Relaxed structures from a DFT study of O on N's site near the interface of Al2O3 on GaN(0001)

They can include metastable forms and reference structures, such as a clean host or a free molecule. Learned potentials proposed many of the starting structures, and made any amorphous part.

A periodic cell (Al104Ga150H8N149O159, charge -1), relaxed in HSE06:
570
Lattice="11.037 11.47 0 -11.92 11.47 0 -0.3313 -0.3754 23.6772" pbc="T T T"
N -3.616 5.503 0.046
N 0.8 10.093 0.039
N 0.346 21.562 0.039
N 2.545 4.016 0.091
N -0.514 4.793 0.137
N -3.164 13.858 0.094
N 8.301 13.941 0.123
N 2.052 15.493 0.08
N 0.34 1.7 0.204
N 4.867 6.267 0.208
N -4.514 8.552 0.154
N 6.947 8.621 0.156
N -7.582 9.36 0.188
N 3.908 9.368 0.196
N -5.387 11.628 0.237
N 6.092 11.678 0.245
N -0.117 13.171 0.203
N -1.065 16.297 0.154
N 4.299 17.743 0.179
N 1.723 7.065 0.266
N -1.417 7.828 0.291
N -2.311 10.867 0.275
N 9.157 10.908 0.287
N 1.225 18.532 0.261
N -1.879 19.331 0.281
Ga -4.584 15.101 0.608
Ga -8.945 10.623 0.742
Ga 2.55 10.629 0.747
Ga -6.777 12.937 0.668
Ga 4.709 12.974 0.68
Ga -9.756 13.675 0.707
Ga 1.704 13.677 0.701
Ga 6.906 15.216 0.677
Ga -1.001 3.017 0.781
Ga 1.241 5.251 0.809
Ga -1.898 6.006 0.806
Ga -4.927 6.751 0.775
Ga 3.548 7.559 0.83
Ga 0.364 8.356 0.832
Ga -5.818 9.818 0.828
Ga 5.665 9.858 0.836
Ga -0.51 11.344 0.798
Ga -3.612 12.165 0.846
Ga -1.472 14.505 0.774
Ga -7.574 15.96 0.762
Ga 3.843 15.95 0.753
Ga 0.709 16.722 0.803
Ga -2.626 17.567 0.849
Ga 3.019 19.042 0.823
Ga -0.122 19.825 0.834
Ga -0.956 22.814 0.801
Ga -2.785 9.074 0.88
Ga 8.676 9.093 0.89
Ga 7.859 12.212 0.858
Ga -5.146 18.264 0.923
N -4.527 15.223 2.624
N 2.11 2.209 2.679
N -0.979 2.981 2.732
N 4.302 4.503 2.728
N -4.953 6.792 2.735
N -8.942 10.63 2.71
N 2.537 10.631 2.714
N -0.528 11.379 2.741
N 10.951 11.385 2.746
N -6.738 12.921 2.661
N 4.735 12.931 2.672
N 1.665 13.68 2.675
N -1.424 14.448 2.728
N 6.95 15.208 2.681
N 3.857 15.97 2.717
N 0.78 16.737 2.747
N 1.226 5.27 2.752
N -1.869 6.021 2.757
N 3.425 7.575 2.767
N 0.349 8.337 2.769
N -2.759 9.094 2.805
N 8.714 9.108 2.824
N -5.836 9.857 2.764
N 5.639 9.886 2.778
N -3.635 12.165 2.775
N 7.844 12.176 2.788
N -2.289 17.494 2.833
N 2.986 19.039 2.76
N -0.095 19.813 2.774
N 6.467 6.848 2.896
Ga -8.49 12.413 3.342
Ga 2.984 12.416 3.344
Ga -6.276 14.702 3.321
Ga 5.192 14.7 3.335
Ga -4.093 17.012 3.348
Ga 0.352 1.704 3.364
Ga 2.549 3.982 3.365
Ga -0.537 4.757 3.392
Ga -3.642 5.506 3.363
Ga 4.732 6.289 3.406
Ga 1.668 7.054 3.396
Ga -1.423 7.809 3.389
Ga -4.526 8.574 3.403
Ga -7.618 9.362 3.371
Ga 3.868 9.366 3.38
Ga 0.793 10.119 3.4
Ga -2.302 10.889 3.395
Ga 9.176 10.893 3.406
Ga -5.416 11.661 3.361
Ga 6.06 11.676 3.376
Ga -0.097 13.176 3.355
Ga -3.203 13.972 3.354
Ga 8.281 13.965 3.377
Ga 2.098 15.456 3.358
Ga -0.983 16.229 3.399
Ga 4.312 17.751 3.358
Ga 1.216 18.518 3.393
Ga -1.87 19.283 3.408
Ga 0.349 21.588 3.404
Ga 6.945 8.611 3.456
N 0.344 1.698 5.324
N 2.534 3.984 5.327
N -0.54 4.753 5.347
N -3.634 5.521 5.317
N 1.656 7.047 5.348
N -1.422 7.811 5.341
N -4.516 8.591 5.346
N -7.617 9.361 5.324
N 3.862 9.362 5.336
N 0.78 10.108 5.346
N -2.299 10.884 5.343
N -5.407 11.655 5.313
N 6.071 11.666 5.329
N -8.499 12.411 5.304
N 2.978 12.412 5.307
N -0.099 13.165 5.317
N -3.189 13.946 5.316
N 8.294 13.948 5.337
N -6.279 14.699 5.288
N 5.198 14.703 5.299
N 2.096 15.459 5.322
N -4.082 16.988 5.325
N 4.313 17.766 5.314
N 1.217 18.517 5.345
N 4.732 6.29 5.36
N 6.964 8.616 5.397
N 9.181 10.894 5.359
N -0.975 16.216 5.361
N -1.863 19.294 5.365
N 0.339 21.582 5.351
Ga 4.309 4.496 5.938
Ga 6.522 6.803 5.946
Ga -6.736 12.924 5.942
Ga 3.868 15.975 5.926
Ga 2.983 19.041 5.95
Ga -0.091 -0.078 5.998
Ga 2.1 2.203 5.977
Ga -0.973 2.967 5.983
Ga 1.222 5.264 5.991
Ga -1.872 6.028 5.968
Ga -4.953 6.8 5.95
Ga 3.42 7.574 5.97
Ga 0.338 8.324 5.987
Ga -2.738 9.096 5.971
Ga 8.745 9.106 5.997
Ga -5.849 9.874 5.953
Ga 5.625 9.887 5.981
Ga -8.938 10.634 5.973
Ga 2.539 10.634 5.975
Ga -0.534 11.389 5.986
Ga -3.636 12.159 5.952
Ga 7.841 12.158 5.973
Ga 4.739 12.927 5.953
Ga 1.656 13.676 5.971
Ga -1.419 14.436 5.974
Ga -4.518 15.216 5.952
Ga 6.959 15.214 5.957
Ga 0.778 16.734 5.99
Ga -2.317 17.497 5.958
Ga -0.102 19.796 5.993
N 2.09 2.201 7.939
N -0.964 2.954 7.946
N -4.072 3.744 7.91
N 4.307 4.507 7.883
N -1.876 6.023 7.92
N -4.942 6.818 7.896
N 6.534 6.819 7.902
N -8.056 7.577 7.9
N 3.417 7.578 7.918
N 0.34 8.313 7.942
N -2.719 9.093 7.922
N 8.761 9.099 7.947
N -5.85 9.884 7.9
N 5.622 9.894 7.928
N -8.951 10.632 7.923
N 2.526 10.631 7.925
N -0.521 11.374 7.942
N -3.629 12.144 7.907
N 7.842 12.144 7.93
N -6.75 12.922 7.891
N 4.729 12.928 7.902
N 1.65 13.673 7.935
N -1.408 14.423 7.937
N -4.512 15.211 7.905
N 3.87 15.986 7.873
N -2.317 17.494 7.918
N -0.096 19.786 7.948
N -0.08 -0.092 7.957
N 1.212 5.261 7.965
N 0.773 16.735 7.963
Ga -2.746 2.457 8.544
Ga 2.566 3.978 8.547
Ga -6.714 6.306 8.487
Ga 4.764 6.3 8.489
Ga -4.506 8.621 8.512
Ga 6.97 8.621 8.521
Ga -7.618 9.368 8.533
Ga 3.856 9.367 8.548
Ga -5.41 11.675 8.543
Ga -3.187 13.926 8.537
Ga -6.289 14.703 8.506
Ga 5.186 14.708 8.511
Ga 2.126 15.455 8.536
Ga 0.345 1.67 8.635
Ga -0.578 4.75 8.581
Ga -3.642 5.533 8.559
Ga 1.67 7.057 8.58
Ga -1.419 7.791 8.583
Ga -10.693 10.086 8.615
Ga 0.783 10.085 8.607
Ga -2.29 10.883 8.57
Ga 9.189 10.885 8.591
Ga 6.06 11.682 8.575
Ga -8.501 12.403 8.581
Ga 2.977 12.403 8.577
Ga -0.103 13.141 8.615
Ga -1.021 16.221 8.573
Ga -4.082 17.003 8.554
Ga 1.233 18.529 8.576
Ga -1.858 19.259 8.585
N -6.698 6.327 10.411
N 4.778 6.316 10.415
N -4.492 8.673 10.445
N -6.292 14.722 10.433
N 5.181 14.725 10.443
N -2.742 2.461 10.481
N 2.595 3.975 10.508
N -3.671 5.538 10.524
N -1.413 7.755 10.538
N 6.98 8.673 10.456
N -7.627 9.382 10.472
N 3.848 9.373 10.486
N -2.263 10.888 10.518
N 9.211 10.891 10.539
N -5.429 11.721 10.487
N 6.028 11.732 10.532
N -8.524 12.397 10.537
N 2.953 12.393 10.533
N -3.179 13.929 10.474
N 2.159 15.451 10.495
N -4.109 17.004 10.521
N -1.854 19.224 10.54
N 0.342 1.635 10.635
N -0.608 4.746 10.556
N 1.693 7.028 10.563
N -10.681 10.018 10.579
N 0.797 10.017 10.572
N -0.107 13.104 10.607
N -1.045 16.216 10.551
N 1.258 18.5 10.561
Ga -4.091 3.723 11.05
Ga 1.219 5.216 11.005
Ga -4.53 15.19 11.049
Ga 0.78 16.687 11.001
Ga -1.007 2.931 11.147
Ga 4.374 4.554 11.07
Ga -4.971 6.881 11.072
Ga 6.509 6.872 11.068
Ga -7.989 7.597 11.079
Ga 3.487 7.583 11.086
Ga -2.708 9.114 11.088
Ga 8.768 9.108 11.093
Ga -5.85 9.932 11.056
Ga 5.621 9.926 11.077
Ga -1.445 14.402 11.139
Ga 3.931 16.036 11.071
Ga 2.121 2.213 11.207
Ga -8.944 10.613 11.204
Ga 2.533 10.608 11.2
Ga -3.64 12.147 11.162
Ga 7.833 12.15 11.179
Ga -6.769 12.983 11.155
Ga 4.677 13.005 11.19
Ga 1.67 13.683 11.161
Ga -1.949 6.024 11.271
Ga 0.335 8.236 11.251
Ga -11.991 11.265 11.306
Ga -0.512 11.271 11.286
Ga -2.387 17.492 11.272
Ga -0.106 19.703 11.251
H -3.6 12.102 12.702
H 7.874 12.123 12.718
O 1.093 5.029 12.836
O -4.89 7.415 12.833
O 6.583 7.379 12.834
O 0.667 16.482 12.832
O -7.579 7.54 12.878
O 3.883 7.495 12.887
O -2.393 8.97 12.919
O -6.152 10.036 12.869
O 5.309 9.99 12.89
O -7.098 13.349 12.941
O -4.602 14.824 12.868
O 6.867 14.832 12.873
O -7.162 16.221 12.922
O 4.348 16.278 12.912
O -2.848 20.421 12.919
O 1.844 2.463 13.049
O 4.258 13.481 12.971
O 1.407 13.893 12.991
O -1.085 3.006 13.084
O -2.448 6.144 13.134
O -0.242 10.708 13.084
O -8.933 10.822 13.086
O 2.555 10.819 13.079
O -1.503 14.466 13.08
O -2.877 17.601 13.136
O -0.69 22.157 13.101
O 0.229 7.851 13.161
O -0.218 19.298 13.151
Al -3.331 7.686 13.661
Al -6.32 14.743 13.741
Al -3.779 19.132 13.664
Al 0.51 3.59 13.79
Al -6.177 8.432 13.802
Al 5.292 8.376 13.809
Al 5.176 14.81 13.758
Al 0.12 15.021 13.776
Al -2.758 2.9 13.894
Al 4.033 6.059 13.914
Al 0.84 6.377 13.939
Al -7.323 10.955 13.937
Al -3.182 14.374 13.875
Al 3.618 17.576 13.901
Al 0.41 17.833 13.932
Al 4.14 10.88 13.974
Al -0.899 9.208 14.065
Al -1.354 20.645 14.072
Al -10.347 11.079 14.316
Al 1.14 11.13 14.291
Al 2.52 13.833 14.4
Al -9.094 13.843 14.544
O -3.244 12.806 14.749
O 2.015 17.669 14.732
O -0.285 5.232 14.828
O 2.43 6.191 14.758
O -4.493 8.643 14.849
O 6.96 8.618 14.846
O 8.239 12.797 14.754
O -0.698 16.709 14.849
Al -2.138 5.747 14.912
Al -2.557 17.209 14.917
O 4.245 9.407 14.99
O -7.209 9.464 14.966
O -6.356 11.948 15.025
O 5.127 11.937 14.988
O -7.802 15.022 14.994
O 3.725 15.071 14.993
O -6.39 6.9 15.062
O 5.086 6.852 15.055
O -1.825 7.631 15.101
O -2.289 19.101 15.097
O 0.445 0.74 15.2
O -2.5 4.03 15.178
O 0.722 9.621 15.226
O 9.442 10.237 15.205
O -2.009 10.266 15.216
O -8.839 12.179 15.195
O 0.017 12.249 15.169
O 2.67 12.184 15.169
O -5.261 14.443 15.219
O 6.246 14.441 15.219
O -2.955 15.505 15.156
O 0.259 21.028 15.228
O 1.019 14.576 15.291
O 1.341 3.119 15.364
Al -1.736 11.995 15.358
Al 9.721 11.953 15.371
Al -4.87 12.65 15.594
Al 6.608 12.635 15.587
O -3.953 5.95 15.657
O -4.386 17.421 15.678
Al 7.961 9.636 15.924
Al -3.487 9.651 15.935
Al -4.961 7.344 16.118
Al 6.496 7.323 16.124
Al -4.009 4.225 16.292
Al -4.458 15.694 16.276
Al 2.42 6.471 16.51
O 7.275 11.092 16.549
Al -7.387 12.306 16.503
Al 4.089 12.308 16.49
Al 2.035 17.989 16.471
Al 0.625 1.953 16.646
Al -0.166 5.049 16.632
O -4.199 11.098 16.557
Al 0.257 13.489 16.602
Al 4.065 9.15 16.68
Al -7.372 9.185 16.653
Al -7.572 15.405 16.723
Al 3.899 15.428 16.72
Al -0.546 16.624 16.653
O -1.142 1.428 16.84
O -8.824 8.223 16.829
O 2.581 8.201 16.847
O -1.541 12.99 16.792
O 0.328 18.128 16.811
O 0.749 6.47 16.907
Al 0.986 9.102 16.884
O -2.163 17.317 16.937
Al 0.517 20.415 16.871
O -1.751 5.823 16.952
Al -1.848 7.606 17.023
Al -2.333 19.094 17.025
O -3.49 8.284 17.073
O 7.947 8.284 17.077
O -5.743 12.913 17.213
O 5.729 12.893 17.197
O -8.111 13.809 17.267
O 3.4 13.829 17.278
O 3.222 5.182 17.394
O 5.324 8.05 17.35
O -6.121 8.08 17.353
O -0.697 8.895 17.431
O -5.999 15.965 17.364
O 5.48 15.984 17.364
O 2.773 16.685 17.392
O -1.186 20.376 17.434
O -0.027 3.538 17.512
O -7.471 10.762 17.474
O 3.988 10.755 17.459
O -0.296 15.094 17.458
O -3.375 15.289 17.733
O -2.964 3.818 17.771
Al -1.898 2.461 18.024
Al -2.357 13.915 18.006
Al -4.757 11.828 18.077
Al 6.725 11.821 18.074
O -10.401 12.855 18.129
O 1.109 12.865 18.1
O -9.945 9.802 18.449
O 1.564 9.855 18.466
Al -2.414 5.357 18.697
O -3.391 12.641 18.736
O 8.064 12.659 18.75
Al -2.835 16.823 18.656
Al -8.663 13.766 18.947
O -1.774 7.213 18.991
Al 2.866 13.787 18.961
O -2.244 18.687 18.993
Al -6.404 7.689 19.061
Al 5.07 7.677 19.068
Al -1.188 9.31 19.11
Al -1.651 20.781 19.118
Al -10.383 11.407 19.188
Al 1.11 11.454 19.194
Al -6.068 16.102 19.201
Al 5.452 16.109 19.192
O 2.119 3.677 19.346
O -5.552 10.796 19.261
O 5.919 10.786 19.25
O -0.612 11.025 19.289
O -1.164 16.463 19.34
O -1.075 22.492 19.311
Al 0.304 3.474 19.4
O -0.769 4.961 19.443
Al 2.93 5.31 19.382
O -6.828 6.017 19.394
O 4.627 6.015 19.369
O -7.73 8.817 19.436
O 3.749 8.819 19.416
O -2.777 10.113 19.361
O 8.678 10.124 19.355
Al -7.373 10.652 19.37
Al 4.102 10.654 19.365
O -1.304 13.67 19.433
Al -0.107 14.97 19.352
O 1.721 15.149 19.362
Al 2.493 16.798 19.375
O 1.228 18.114 19.436
O -0.913 2.196 19.511
O 1.679 6.639 19.466
O -8.537 12.048 19.594
O 2.966 12.075 19.605
O -7.153 14.716 19.634
O -4.382 16.658 19.627
O -3.941 5.202 19.705
Al 1.948 8.445 19.65
Al -2.024 11.984 19.673
Al 9.416 11.971 19.686
O 4.374 14.746 19.675
Al 1.497 19.913 19.651
Al -0.191 6.664 19.81
Al -0.654 18.139 19.816
O -4.982 8.1 19.945
O 6.497 8.079 19.943
Al -4.346 9.683 19.871
Al 7.117 9.668 19.874
O 0.121 8.499 20.07
O -0.339 19.961 20.081
O -10.342 11.16 21.127
O 1.144 11.192 21.13
O 0.542 3.638 21.322
O 3.071 5.131 21.319
O -7.504 10.62 21.331
O 3.977 10.619 21.328
O -5.174 13.588 21.319
O 0.097 15.133 21.296
O 2.613 16.619 21.301
O -2.576 12.094 21.393
O 8.867 12.096 21.416
O 6.293 13.587 21.364
O -2.844 15.233 21.372
O -6.141 16.232 21.393
O -9.447 8.636 21.47
O 2.044 8.656 21.468
O -8.534 13.742 21.54
Al -6.693 14.404 21.517
O 5.364 16.259 21.537
Al -4.293 16.482 21.484
O -1.175 17.76 21.531
O -2.508 3.864 21.594
O -0.694 6.317 21.552
O 7.253 9.731 21.635
O -4.22 9.752 21.638
O 2.962 13.763 21.56
Al 4.793 14.427 21.563
Al -3.874 5.132 21.656
O -3.452 6.922 21.729
O -6.647 7.645 21.748
O 4.822 7.629 21.741
O -1.433 9.259 21.738
Al -8.772 11.916 21.674
Al 2.725 11.93 21.681
O -1.906 20.715 21.733
Al 0.488 9.598 21.769
O -3.933 18.312 21.754
Al 0.02 21.045 21.771
Al 2.246 3.647 21.879
Al -0.865 4.526 21.934
Al 6.629 8.04 21.917
Al -4.844 8.069 21.894
Al -3.552 13.614 21.879
Al 7.907 13.609 21.914
Al 1.789 15.128 21.862
Al 4.518 5.878 22.023
Al -7.824 9 22.009
Al 3.67 8.998 22.02
Al -1.327 15.97 21.956
Al 4.037 17.373 21.999
Al -1.841 7.526 22.143
Al -2.696 10.476 22.132
Al 8.762 10.466 22.148
Al -2.324 18.964 22.144
H -0.017 1.303 22.863
H 1.39 6.714 22.925
H -5.681 11.222 22.896
H 5.798 11.26 22.904
H -0.475 12.777 22.861
H 0.89 18.185 22.921
O -4.303 16.11 23.23
N -6.691 14.308 23.63
N -8.842 11.975 23.651
N 2.645 11.99 23.658
N 4.805 14.356 23.66
